Calculated properties

monoclinic Tl<sub>2</sub>Sn<sub>2</sub>S<sub>5</sub> [C2/c, monoclinic]
functional: r2SCAN
heat of formation: -0.50 eV/atom

tetragonal Cs<sub>2</sub>MnCrCl<sub>6</sub> [I4/mmm, tetragonal]
functional: r²SCAN+rVV10
heat of formation: -1.94 eV/atom

monoclinic Pd<sub>5</sub>As [C2/m, monoclinic]
functional: PBE
heat of formation: -0.27 eV/atom

Cs2AgAuCl6 [C2221]
functional: r²SCAN+rVV10
heat of formation: -1.26 eV/atom

PtReF6 [C2/m]
functional: r2SCAN
heat of formation: -1.76 eV/atom

rhombohedral V<sub>2</sub>B<sub>2</sub>N [R-3m, rhombohedral]
functional: PBE
heat of formation: -0.79 eV/atom

monoclinic HgSe<sub>2</sub> [C2/m, monoclinic]
functional: optB86b-vdW
heat of formation: 0.01 eV/atom

tetragonal Hf<sub>2</sub>FeCoSb<sub>2</sub> [I-42d, tetragonal]
functional: PBE
heat of formation: -0.52 eV/atom